Computed values

TlEuI3 (Cmcm), 151Eu Mössbauer spectrum
functional: r2SCAN+rVV10
europium isomer shift referenced to EuF3: -13.3 mm/s
Eu Mössbauer quadrupole coupling constant e²qQ: 2.42 mm/s
Eu-site Vzz: 1.93 ×10²¹ V/m²
EFG asymmetry parameter η at the Eu site: 0.32

EuThF6 (Cmme), 151Eu Mössbauer spectrum
functional: r²SCAN
europium isomer shift referenced to EuF3: -15.6 mm/s
Eu Mössbauer quadrupole coupling constant e²qQ: 8.64 mm/s
Eu-site Vzz: 6.87 ×10²¹ V/m²
EFG asymmetry parameter η at the Eu site: 0.46

C45H27EuO6 (P1), 151Eu Mössbauer resonance
functional: r2SCAN+rVV10
europium isomer shift referenced to EuF3: -2.8 mm/s

Os2EuTlO8 (C2/c), 151Eu Mössbauer resonance
functional: r²SCAN
europium isomer shift referenced to EuF3: -4.2 mm/s

EuNO5H2 (P2_1), 151Eu Mössbauer resonance
functional: r2SCAN+rVV10
europium isomer shift referenced to EuF3: 1.4 mm/s

EuHF10B2 (P2_1/m), 151Eu Mössbauer resonance
functional: r²SCAN
europium isomer shift referenced to EuF3: 1.3 mm/s

Ga2IrEu (Cmcm), 151Eu Mössbauer resonance
functional: r²SCAN
europium isomer shift referenced to EuF3: -7.0 mm/s
Eu Mössbauer quadrupole coupling constant e²qQ: -17.74 mm/s
Eu-site Vzz: -14.1 ×10²¹ V/m²
EFG asymmetry parameter η at the Eu site: 0.79

AlEuB3O7 (Cmme), 151Eu Mössbauer resonance
functional: r²SCAN
europium isomer shift referenced to EuF3: -14.7 mm/s
Eu Mössbauer quadrupole coupling constant e²qQ: 26.61 mm/s
Eu-site Vzz: 21.2 ×10²¹ V/m²
EFG asymmetry parameter η at the Eu site: 0.54

LiEuTiO4 (Pbcm), 151Eu Mössbauer spectrum
functional: r²SCAN
europium isomer shift referenced to EuF3: 1.1 mm/s

EuCr(PO4)2 (C2/c), 151Eu Mössbauer spectrum
functional: r²SCAN
europium isomer shift referenced to EuF3: -3.2 mm/s

ScEuSi2O7 (C2), 151Eu Mössbauer resonance
functional: r²SCAN
europium isomer shift referenced to EuF3: 1.8 mm/s

Lu2EuF8 (C2/m), 151Eu Mössbauer resonance
functional: r²SCAN
europium isomer shift referenced to EuF3: -16.4 mm/s
Eu Mössbauer quadrupole coupling constant e²qQ: 9.08 mm/s
Eu-site Vzz: 7.22 ×10²¹ V/m²
EFG asymmetry parameter η at the Eu site: 0.33

Zn2EuP2 (P-3m1), 151Eu Mössbauer resonance
functional: r²SCAN
europium isomer shift referenced to EuF3: -10.0 mm/s
Eu Mössbauer quadrupole coupling constant e²qQ: -1.19 mm/s
Eu-site Vzz: -0.95 ×10²¹ V/m²
EFG asymmetry parameter η at the Eu site: 0.00

EuKPSe4 (P2_1/m), 151Eu Mössbauer resonance
functional: r2SCAN+rVV10
europium isomer shift referenced to EuF3: -12.2 mm/s
Eu Mössbauer quadrupole coupling constant e²qQ: -9.12 mm/s
Eu-site Vzz: -7.25 ×10²¹ V/m²
EFG asymmetry parameter η at the Eu site: 0.62

cubic cesium europium chloride, 151Eu Mössbauer resonance
functional: r2SCAN+rVV10
europium isomer shift referenced to EuF3: -13.1 mm/s
Eu Mössbauer quadrupole coupling constant e²qQ: 0.00 mm/s

B2 europium(II) sulfide, 151Eu Mössbauer resonance
functional: r²SCAN
europium isomer shift referenced to EuF3: -11.6 mm/s
Eu Mössbauer quadrupole coupling constant e²qQ: 0.00 mm/s